Calculated properties

Formula; Method; Remark; Surface reaction energy ΔE, each adsorbate in its own cell [eV]
AlH(CH₃)₂Cl* + Ti(CH₃)Cl₂* -> Al(CH₃)₂Cl* + TiH(CH₃)Cl₂* on Al-terminated Al₃Ti (110); rev-vdW-DF2; "this method puts whole depositions too far uphill; an adsorbate has partly split"; -0.23